α-cristobalite SiO2(101) surface with 4.9 single silanol groups per nm², band of the umbrella of CH3 bonded to Hf (one mode per cell) at the reacting site after the step O-H* + HfCp2Me2 → O-Hf(C5H5)2Me* + CH4, in-plane cell area of 1.6 nm²
functional: DFT-PBEsol
remark: such values missed their lab check in r2SCAN+rVV10; the product may have lower forms
harmonic wavenumber: 1091 cm-1